Zn3MgSeTe3 (#160); LDA; hole mass (harmonic mean over directions) 0.226 m_e
KLiO (P4/nmm); RPA@r2SCAN; formation energy -1.60 eV/atom